{"compound": "the reaction cyclo[CCCH2CH2CCHCH2CH]* + O* → cyclo[CCCH2CHCCHCH2CH]* + OH* on Ir(111)", "method": "RPBE//rev-vdW-DF2", "remark": "the barrier may be too low, as DFT didn't follow the whole path", "transition-state energy relative to the separately adsorbed reactants [eV]": 1.59}
{"compound": "surface-hydroxylated m-HfO2(-111) (2.3 OH_t and 2.3 OH_br per nm²)", "system": "Cl atom (in Cl3Zr; bonded to Zr, and to Hf of the surface; Cl-Zr 2.61 Å, Cl-surface Hf 2.71 Å) of the adsorbed product of the step O-H* + ZrCl4 → O-ZrCl3* + HCl, surface coverage 0.76 nm⁻²", "method": "HSE06 ΔSCF on r²SCAN+rVV10 geometries", "remark": "its lab check passed, but had no case like this; the product may have lower forms", "binding energy E_b of the chlorine 2p3/2 level with respect to the vacuum level of the surface without adsorbates (calibrated to one measured line) [eV]": 203.53}